Crystal	Space group	Functional	Lowest zone-center optical phonon frequency (negative if imaginary) [cm⁻¹]
B5Sb3As2	Imm2	PET-OMat-S (machine-learned potential)	103.0
CSi9	I-4m2	SevenNet-l3i5 (machine-learned potential)	109.1